Computed values

Within PBEsol, Si: silicon with 3 N added and 1 Si removed, in charge state +1, structure edfeae is found to have an energy from the start of -0.22 eV. Within PBEsol, GaN: GaN with 2 Mg, 1 O and 2 H added, and 2 Ga and 1 N removed, in charge state −1, structure 53898b is found to have an energy from the start of -2.56 eV.